DFT results

a shorted capacitor of tetragonal (P4mm) BaTiO3 (001) between Rh(001) electrodes, 16 cation planes thick, ending in TiO2 below and BaO above, fcc Rh strained to fit the film, abrupt single-domain model, polarized toward the top interface, planes counted from the interface that the polarization points away from by r²SCAN+rVV10 (remark: not checked against measurements) → DOS at the Fermi level in cation layer 13 0.00058 per eV per cation, DOS at the Fermi level in cation layer 14 0.00013 per eV per cation, DOS at the Fermi level in cation layer 15 0.011 per eV per cation, DOS at the Fermi level in cation layer 16 0.017 per eV per cation
rhombohedral Ni3Se2 (R32), r2SCAN structure by r²SCAN + spin-orbit coupling + Boltzmann transport with a constant relaxation time (remark: the same calculation in r2SCAN missed its lab check on Hall coefficients for a constant mean free path) → ordinary low-field Hall coefficient R_H for B ∥ a at 295 K (negative for electrons) -1.81 ×10⁻¹⁰ m³/C, low-field ordinary Hall coefficient R_H at 295 K for B ∥ c -1.28 ×10⁻¹⁰ m³/C, directionally averaged low-field Hall coefficient R_0 at T = 295 K -1.63 ×10⁻¹⁰ m³/C
OH-terminated α-cristobalite SiO2(101) bearing 4.9 single Si–OH groups per square nanometer, W atom (in C10H24N3W; bonded to 3 N, and to O of the surface) of the adsorbed product of the step O-H* + W(NtBu)2(NMe2)2 → O-W(NtBu)2(NMe2)* + HNMe2, coverage 0.61 per nm² by r²SCAN ΔSCF on r²SCAN+rVV10 geometries (remark: not checked against measurements; the product may have lower forms; less sure for a transition metal in a compound) → core-level W 4f7/2 binding-energy shift (relative to W bonded to 4 N in gaseous W(NtBu)2(NMe2)2) 0.90 eV, initial-state part of the W 4f7/2 shift (relative to W bonded to 4 N in gaseous W(NtBu)2(NMe2)2) 1.35 eV, final-state (screening) part of the W 4f7/2 shift (relative to W bonded to 4 N in gaseous W(NtBu)2(NMe2)2) -0.45 eV
alpha-Ga, r2SCAN structure, axes a < c < b by r²SCAN → Sharvin conductance per unit area through the (001) plane 0.338 ×10¹⁵ S/m², Sharvin conductance per unit area through the (100) plane 0.577 ×10¹⁵ S/m², Sharvin conductance per unit area through the (010) plane 0.191 ×10¹⁵ S/m², Sharvin conductance per unit area through the (110) plane 0.519 ×10¹⁵ S/m², Sharvin conductance per unit area through the (101) plane 0.484 ×10¹⁵ S/m², Sharvin conductance per unit area through the (011) plane 0.307 ×10¹⁵ S/m²
the reaction SiHN(CH3)2* → SiN(CH3)2* + H* on Si-terminated tetragonal MoSi2(112) by optB88-vdW//rev-vdW-DF2 (remark: the same calculation in rev-vdW-DF2 missed its lab check; the surface itself rearranges; a lower path, on which other bonds change too, may exist; the barrier may be too low, as DFT didn't follow the whole path) → activation energy from the adsorbed reactant 0.83 eV
clean Cu(111), HfCl4 adsorbed on a full inhibitor layer of ethanethiol (bound by EtSH → C2H5S* + ½ H2; 6.1 per nm²), 1.48 nm² cell by rev-vdW-DF2//r²SCAN+rVV10 (remark: not checked against measurements) → non-dissociative adsorption energy (negative if bound) -0.27 eV
OH-terminated amorphous TiO2 (4.1 OH nm⁻²), reaction O-H* + Ru(chd)(CO)3 → O-Ru(CO)3(chd·H)* (Ru(chd)(CO)3 = tricarbonyl(1,3-cyclohexadiene)ruthenium), 1.46 nm² cell, gas at 10 Pa by transition-state theory on HSE06-D3(BJ)//r²SCAN+rVV10 (remark: r2SCAN+rVV10 missed its lab check on sticking probabilities; one patch of a glass that a learned potential made; the product can fall back, so it assumes a further step that takes 1 s) → lg(r_net / s⁻¹) per site, competing pathways excluded, T = 150 °C -4.0, lg(r_net / s⁻¹) per site, competing pathways excluded, T = 250 °C -6.2, lg(r_net / s⁻¹) per site, competing pathways excluded, T = 350 °C -7.7, lg(r_net / s⁻¹) per site, competing pathways excluded, T = 450 °C -8.8
Al(N(CH3)2)I(ad) dissociation to Al(N(CH3)2)(ad) + I(ad) over Al3Sc(111) (Al/Sc termination) by optB88-vdW//rev-vdW-DF2 (remark: this method puts whole depositions too far uphill) → energy of reaction with all species adsorbed separately 0.18 eV
the gas-phase ion-pair formation e⁻ + NiMe2 → NiMe⁺ + CH3⁻ + e⁻ by B2GP-PLYP-D3(BJ)//ωB97X-D3(BJ) (remark: not checked against measurements; a ground state's spin is unsure) → thermochemical threshold at 0 K 9.82 eV
manganese cluster (n = 5) on a bare TiN(100) substrate, lowest form found, unreacted with the surface by PBEsol (remark: the same calculation in r2SCAN+rVV10 missed its lab check) → binding energy per atom relative to isolated adatoms (positive = bound) 1.27 eV, energy to remove one atom from the cluster as an isolated adatom 1.65 eV, binding energy per atom relative to free atoms (positive = bound) 3.13 eV, fragmentation energy, N → 3 + 2 atoms, both fragments adsorbed 2.80 eV
attack of H3PO4 in water that splits the Ga–O bond of the anionic gallium silicate model cluster [Ga(OH)3–OSi(OH)3]⁻, 3 further explicit waters, etchant at 1 mol/L, a path on which the metal first binds the new group by ωB97M-V/C-PCM//B3LYP-D4 (remark: this method missed its lab check; no saddle was found, so a constrained structure stands in for it; includes the metal's uptake of water; the metal may hold too few waters; forms with a further bridge, which can be much lower, were left out) → free energy of the third transition state (Ga-O bond breaking) with respect to the isolated reactants at 25 °C -5.6 kJ/mol
Si(111) surface with each topmost Si atom bonded to one H atom, etch step (*Si)SiHF2 + HCl(g) → *SiH + SiHClF2(g) (HCl breaking the last Si-Si back bond), 1.15 nm² cell by HSE06-D3(BJ)//r²SCAN+rVV10 (remark: r2SCAN+rVV10 missed its lab check on barriers) → activation barrier relative to the adsorbed reactants 1.50 eV, ΔE_TS vs. isolated reactants 1.27 eV, E_a,rev (from adsorbed products) 2.19 eV
clean wurtzite ZnO(10-10), surface Zn atom (bonded to 2 O, and to 2 Cl of the adsorbate; 1.4 Å above the adsorbate-free surface's top heavy atom) beside the adsorbed product of the step HfCl3* → HfCl2* + Cl* (earlier: HfCl4 dissociates at its bond to Cl), coverage 0.75 per nm² by HSE06 ΔSCF on r²SCAN+rVV10 geometries (remark: its lab check passed, but had no case like this; its calibration, in a metal, may not carry over; the product may have lower forms) → Zn 2p3/2 binding energy (referenced to the vacuum level of the adsorbate-free surface, calibrated to one measured line) 1027.60 eV
a-In-Zn-O (cation ratio In:Zn = 1:5), O atom (bonded to 1 In and 3 Zn; 3.27 Å from the defect) at an O vacancy (charge +2; the missing O was bonded to 4 Zn; nearest metals Zn at 2.1 Å, Zn at 2.5 Å, Zn at 2.6 Å, Zn at 2.7 Å and Zn at 3.7 Å) by HSE06 on r²SCAN geometries (remark: such values missed their lab check; a learned potential made the glass; includes a lasting rearrangement of the glass) → ¹⁷O quadrupole coupling constant (C_Q) 3.48 MHz
gas-phase reaction cod → cyclo[CH2CH2CHCHCH2CHCHCH] + H, cod: 1,5-cyclooctadiene by r²SCAN-D4//PBE0-D3(BJ) (remark: not checked against measurements) → reaction enthalpy at 298 K 326.8 kJ/mol
reaction CCl2Br2(g) + e⁻ → CClBr2⁺(g) + Cl(g) + 2e⁻ by PBE0-D3(BJ)//ωB97X-D3(BJ) → thermochemical threshold at 0 K 10.69 eV